Computed values

- β-Ba(OH)2, holes: HSE06 + spin-orbit coupling (remark: The holes are so heavy that they may hop rather than move in bands, which the calculation assumes) S (600 K, doping 1e+18 cm⁻³) 758 uV/K, S (600 K, doping 1e+19 cm⁻³) 560 uV/K, S (600 K, doping 1e+20 cm⁻³) 362 uV/K, S (600 K, doping 1e+21 cm⁻³) 173 uV/K
- monoclinic Pb4Zr3TiO12 (Cm, monoclinic), electrons: HSE06 + spin-orbit coupling S (600 K, doping 1e+18 cm⁻³) -532 uV/K, S (600 K, doping 1e+19 cm⁻³) -337 uV/K, S (600 K, doping 1e+20 cm⁻³) -168 uV/K, S (600 K, doping 1e+21 cm⁻³) -57 uV/K